PBEsol+SOC predicts that FeCoNi8 in P4/m (remark: doubtful: it includes the strain energy of another functional's geometry) has an alloy formation enthalpy from the I4/m parent compounds CoNi4 and FeNi4 of -1.933 meV/atom.